[PBEsol] Pd5Cd [Cmmm]: compression modulus = 180 GPa
[PBEsol] Ca2TeO [P4/mmm]: compression modulus = 52 GPa
[AFQMC] rock-salt CaO [Fm-3m], at 12 GPa: compression modulus = 153 GPa [observed: CaO (Fm-3m) at ambient pressure: bulk modulus 114 GPa (298 K, crystalline)]
[MACE-MPA-0 (machine-learned potential)] MgRuAs [P-62m, hexagonal]: compression modulus = 133 GPa